Compound & Space group & Case & Method & Remark & Ionization potential (IP) [eV] & experiment \\
\hline
InSe & - & nanosheet & vdW-DF-C09 & - & 6.1 & - \\
ZnLiRbO2 & C2/m & (1 1 0) facet, 12.7 Å thick & r2SCAN+D3(BJ) & - & 3.5 & - \\
ordered Mg0.4Hg0.2Zn0.4Se & I-4m2 & (1 0 0) facet, 8.3 Å thick & PBEsol & - & 5.6 & - \\
HRhS2 & Pmn21 & nanosheet, N = 3 layers & TM & - & 5.3 & - \\
TlPS3 & Immm & (110) surface, 20.5 Å film & optB88-vdW & - & 5.8 & - \\
InP & P42/mnm & (1 0 0) facet, 7.2 Å thick & HSE12s & - & 5.7 & InP (F-43m): ionisation energy = 5.65 eV ((100) face, cleaned and annealed surface, UV photoemission) \\
SrBeAsH & P3m1 & (11-20) surface, 4.0 Å film & r2SCAN & - & 4.2 & - \\
Na2FrAsS4 & I-42m & (1 0 0) facet, 10.8 Å thick & PBEsol & - & 5.5 & - \\
MoAl2O6 & P42/mnm & (1 0 0) facet, 4.5 Å thick & MS1 & - & 7.6 & - \\
Cs2TeCl4Br2 & I4/mmm & (1 0 0) facet, 7.5 Å thick & r2SCAN+D4 & - & 6.6 & - \\
Nb2O3 & R-3 & (0001) facet, 9.6 Å thick & N12-SX & - & 5.0 & - \\
InSbSSe2 & P3m1 & nanosheet, N = 3 layers & LDA & doubtful & 4.5 & - \\
LaAcS4 & Cm & (0 1 0) facet, 12.9 Å thick & r2SCAN & - & 4.7 & - \\
Sc3AsTe3 & P21/m & (0 1 0) facet, 3.9 Å thick & MS-PBEl & - & 5.2 & - \\
PbCa2 & Pnma & (1 0 0) facet, 7.4 Å thick & r2SCAN & - & 2.9 & - \\
ordered In0.25Ga0.75Se0.75S0.25 & Pm & nanosheet, N = 2 layers & r2SCAN+D4+SOC & doubtful & 5.7 & - \\
V3AgS6 & R-3 & (11-20) surface, 5.5 Å film & r2SCAN & - & 5.5 & - \\
RbAuBr4 & P21/c & (001) surface, 17.5 Å film & HSE06 & - & 7.5 & - \\
MgZnSe2 & I-42d & (110) surface, 6.2 Å film & HSE06 & - & 6.5 & - \\
SnZrS3Se & Cm & nanosheet, N = 2 layers & HSE06+D3 & doubtful & 6.9 & - \\
Al3PAs2 & Cmc21 & (1 0 0) facet, 11.9 Å thick & LDA & - & 5.6 & - \\
Sr2ZnNAs & P21/m & (100) surface, 19.5 Å film & PBEsol+U & - & 2.3 & - \\
LuCuO3 & Pnma & (100) surface, 9.1 Å film & HSE06 & - & 7.0 & - \\
Al5P2Sb3 & I-4m2 & (100) surface, 4.2 Å film & r2SCAN & - & 5.2 & - \\
InAl3P3Sb & R3m & (11-20) surface, 8.1 Å film & LDA & - & 5.4 & - \\
Zn3BeSe4 & I-42m & (1 0 0) facet, 11.0 Å thick & PBEsol & - & 6.0 & - \\
ordered Cs0.5Rb0.5LaO2 & P-6m2 & (11-20) facet, 3.7 Å thick & LDA & - & 3.2 & - \\
Zn3BeTe4 & I-42m & (1 0 0) facet, 14.9 Å thick & r2SCAN+D3(BJ) & - & 5.7 & - \\
NaKPH & P3m1 & (11-20) facet, 14.9 Å thick & TM & - & 2.9 & - \\
Rb2Te5 & C2/m & (0 0 1) facet, 10.2 Å thick & PBEsol & - & 3.4 & - \\
Tl2SeBr6 & I4/m & (1 0 1) facet, 11.8 Å thick & GAM & - & 6.5 & - \\
In2S3 & R-3c & (10-10) facet, 5.7 Å thick & HSE06 & - & 7.2 & - \\